Simulation summary

compound; symmetry; system; theory; remark; formation energy [eV/atom]
ordered MgSn0.75Si0.25N2; P3m1; -; DFT-PBEsol; doubtful; -0.47
CrAlB3; Cm; -; PET-OMat-S (machine-learned potential); -; -0.10
ordered Ge0.5Si0.5O2; I4_1md; -; DFT (LDA); doubtful: it includes the strain energy of another functional's geometry; -2.58
GeSi3C3Sn; P3m1; -; RPBE+D3; -; 0.41
RbKSn2O3; R-3m; -; WC; doubtful: it includes the strain energy of another functional's geometry; -1.43
As3P; R-3m; -; PBE+D3(BJ); -; 0.03
Hf2ZrS6; P-31m; 2D form, 1L nanosheet; DFT (LDA); doubtful: it includes the strain energy of another functional's geometry; -1.65
Si3Ge2Sn; P3m1; -; DFT-PBE; doubtful: it includes the strain energy of another functional's geometry; 0.12